First-principles data

Compound & Symmetry & Method & Enthalpy of formation [eV/atom] & experiment \\
\hline
Zr$_{2}$Ge$_{3}$ & Fdd2 & DFT (r2SCAN) & -0.61 & - \\
BiRu2O7 & I212121 & DFT (r2SCAN) & -0.98 & - \\
Zr2MoO7 & P4/mbm & r²SCAN+rVV10 & -2.86 & - \\
Al2BN3 & P21 & DFT (r2SCAN) & -1.44 & - \\
BaZnPtTe$_{3}$ & Pmn2$_{1}$ & DFT (r2SCAN) & -0.91 & - \\
ZnTeO$_{3}$ & R-3 & r²SCAN+rVV10 & -1.32 & ZnTeO3 (amorphous): formation enthalpy = -689.6 kJ/mol, or -1.429 eV/atom \\
Sc$_{2}$Be$_{2}$C$_{2}$S & R-3m & DFT (r2SCAN) & -0.98 & - \\
Pd14Ag4Hg16Cd15S10 & P-4m2 & r²SCAN+rVV10 & -0.39 & - \\
Ba$_{3}$ScInN$_{4}$ & P2$_{1}$/c & DFT (r2SCAN) & -0.82 & - \\
Ga2HfTaN5 & Pmc21 & DFT (r2SCAN) & -1.06 & - \\
BaSr$_{2}$MoSe$_{6}$ & P1 & DFT (r2SCAN) & -1.57 & - \\
ReMn & Pmc2$_{1}$ & DFT (r2SCAN) & 0.02 & - \\
U$_{3}$N$_{5}$ & P2$_{1}$/c & DFT (r2SCAN) & -1.67 & - \\
LiFe(SO4)F & P1 & r²SCAN+U & -2.01 & - \\
AgSbO3 & C2/m & r²SCANh & -1.14 & - \\
PtSnS2 & Pc & r²SCAN+rVV10 & -0.47 & - \\